Computed values

DFT-PBEsol predicts that KAgTa2O6 (P4/mmm) (2 + 2 superlattice) has a formation energy of -2.39 eV/atom.

DFT-PBE gives Al4P3As (Amm2) a formation energy of -0.59 eV/atom.

DFT-PBE predicts that NiRuSi4 (No. 123) ((1,1) superlattice) (remark: doubtful: it includes the strain energy of another functional's geometry) has a formation energy of -0.33 eV/atom.

PBE+D3(BJ) gives a freestanding sheet of HfSeTe a formation energy of -0.95 eV/atom.